Compound & Symmetry & System & Theory & Remark & Resonance frequency for phonon scattering [THz] \\
\hline
β-Si$_3$N$_4$ & P6$_3$/m & As$_{Si}$, charge -1, As relaxed off the site, like an interstitial beside a vacancy & HSE06 (partly with r2SCAN force constants) + T-matrix & not checked against measurements; the defect's scattering is probably a little low; a weak resonance can come from the cell's size; this method makes the pure crystal's conductivity far too high & 4.4 \\
zinc-blende GaP & F-43m & Hf on Ga's site, charge +1 & HSE06 (partly with r2SCAN force constants) + T-matrix & not checked against measurements; the defect's scattering is probably a little low; a weak resonance can come from the cell's size; from a small supercell, whose images affect the defect strongly & 2.0 \\
4H-SiC & - & Zr$_{C}$, 4H polytype, quasi-cubic (k) C site, charge +1, 1 unpaired electron, Zr relaxed off the site & HSE06 (partly with r2SCAN force constants) + T-matrix & not checked against measurements; the defect's scattering is probably a little low; a weak resonance can come from the cell's size; leaves out scattering by the defect's spin or reorientation; from a small supercell, whose images affect the defect strongly & 4.6 \\
GaAs & - & Si$_{Ga}$, charge +1 & r2SCAN + T-matrix & not checked against measurements; the defect's scattering is probably a little low; a weak resonance can come from the cell's size & 3.5 \\
C & Fd-3m & Na on C's site, neutral, 3 unpaired electrons & r2SCAN + T-matrix & not checked against measurements; leaves out scattering by the defect's spin or reorientation; rough, as a distortion around the defect is nearly unstable & 3.0 \\
diamond cubic Si & Fd-3m & Sn on Si's site, neutral & HSE06 (partly with r2SCAN force constants) + T-matrix & not checked against measurements & 2.6 \\
MgO & Fm-3m & Gd on Mg's site, charge +1 & r2SCAN + T-matrix & not checked against measurements; the defect's scattering is probably a little low; a weak resonance can come from the cell's size & 3.9 \\
bixbyite In$_2$O$_3$ & - & Cu$_{i}$, charge +1 & r2SCAN + T-matrix & not checked against measurements; the defect's scattering is probably a little low; a weak resonance can come from the cell's size; rough, as an atom is too loosely held to be harmonic & 1.3 \\
rhombohedral ZnInGaO$_4$ & R3m & Hf$_{In}$, ordered model, charge +1 & r2SCAN + T-matrix & not checked against measurements; the defect's scattering is probably a little low; a weak resonance can come from the cell's size; the real, disordered material conducts heat much less well & 1.3 \\
InAs & - & Ti$_{In}$, charge +1 & HSE06 (partly with r2SCAN force constants) + T-matrix & not checked against measurements; the defect's scattering is probably a little low; a weak resonance can come from the cell's size & 2.5 \\
wurtzite ZnO & P63mc & C on Zn's site, charge +2, C relaxed off the site & HSE06 (partly with r2SCAN force constants) + T-matrix & not checked against measurements; the defect's scattering is probably a little low; a weak resonance can come from the cell's size; rough, as an atom is too loosely held to be harmonic & 1.2 \\
wurtzite GaN & P63mc & Si on Ga's site, charge +1 & PBEsol (partly with r2SCAN force constants) + T-matrix & not checked against measurements; the defect's scattering is probably a little low; a weak resonance can come from the cell's size & 7.3 \\
AlN & - & In$_{Al}$, neutral & r2SCAN + T-matrix & not checked against measurements & 3.9 \\
zinc-blende GeSi & F-43m & Mn on Si's site, ordered model, neutral, 3 unpaired electrons & r2SCAN + T-matrix & not checked against measurements; leaves out scattering by the defect's spin or reorientation; rough, as its electronic state depends on the k-points; the real, disordered material conducts heat much less well; sensitive to a small gap between the defect's levels & 1.8 \\
alpha-Al2O3 & R-3c & H on O's site, charge -1, H relaxed off the site, like an interstitial beside a vacancy & HSE06 (partly with r2SCAN force constants) + T-matrix & not checked against measurements; the defect's scattering is probably a little low; a weak resonance can come from the cell's size & 3.8 \\
Ge & - & Hf$_{Ge}$, neutral, Hf relaxed off the site, like an interstitial beside a vacancy & HSE06 (partly with r2SCAN force constants) + T-matrix & not checked against measurements; rough, as its electronic state depends on the k-points & 1.2 \\
c-BN & - & Mg$_{B}$, charge -1 & PBEsol (partly with r2SCAN force constants) + T-matrix & not checked against measurements; the defect's scattering is probably a little low; a weak resonance can come from the cell's size & 8.9 \\
monoclinic Ga$_2$O$_3$ & - & O vacancy, threefold (two octahedral Ga neighbors) O site, neutral & HSE06 (partly with r2SCAN force constants) + T-matrix & not checked against measurements; a lower structure may have been missed; this charge state may not be the stable one & 1.3 \\
zinc-blende BAs & - & Fe$_{B}$, neutral, 1 unpaired electron & HSE06 (partly with r2SCAN force constants) + T-matrix & not checked against measurements; leaves out scattering by the defect's spin or reorientation; rough, as its spin state depends on the k-points & 1.5 \\
zinc-blende AlP & F$\bar{4}$3m & H$_{i}$, charge +1 & r2SCAN + T-matrix & not checked against measurements; the defect's scattering is probably a little low; a weak resonance can come from the cell's size; rough, as an atom is too loosely held to be harmonic & 1.4 \\
InP & - & Ge$_{In}$, charge +1 & HSE06 (partly with r2SCAN force constants) + T-matrix & not checked against measurements; the defect's scattering is probably a little low; a weak resonance can come from the cell's size & 3.0 \\
zinc-blende BP & F-43m & Ge on B's site, charge +1 & r2SCAN + T-matrix & not checked against measurements & 5.0 \\